β-Si3N4(0001) surface with 6.0 NH2 and 6.0 NH groups per nm², surface N atom (bonded to 2 H and Si, and to Ga of the adsorbate; donating an H bond to N; level with the adsorbate-free surface's top heavy atom) beside the adsorbed product of the step N-H* + GaEt3 → N-GaEt2* + C2H6, adsorbed at a surface density of 0.67 × 10¹⁴ per cm² by r2SCAN on r2SCAN+rVV10 geometries (remark: the product may have lower forms) -> atoms-in-molecules (AIM) charge on N in the ground state -1.60 e, N Bader charge (core-hole state, incl. hole charge) -1.45 e